Simulation summary

Calculations on adsorbed CCN on Pt(111) with rev-vdW-DF2 yield a shortest bond from adsorbate C to surface Pt of 2.01 Å, a C-C bond length within the adsorbate of 1.40 Å and a C-N bond length within the adsorbate of 1.17 Å.